Computed values

compound  case  functional  remark  result
an adatom of O on free-standing monolayer GeS (puckered)  -  HSE06  the same atoms are lower as another defect; such sites, shapes and spins missed their lab check  net spin moment (charge +2) 0.0 μB; distance from the O atom to its nearest neighbour, Ge (charge +2) 1.74 Å; height of the O atom above the sheet's outer atomic plane (charge +2) 0.79 Å; Bader charge of the O atom (charge +2) -1.27 e; net spin moment (charge +1) 1 μB; distance from the O atom to its nearest neighbour, Ge (charge +1) 1.75 Å
m-zirconium oxide  substitutional Mo impurity at the Zr site (Mo_Zr), spin magnetic moments of 1 and 2 μB in charge states +1 and 0, respectively  r²SCAN  -  mass-weighted displacement ΔQ between the charge states (+1/0) 1.61 amu^½ Å; largest displacement of an atom between the charge states (+1/0) 0.11 Å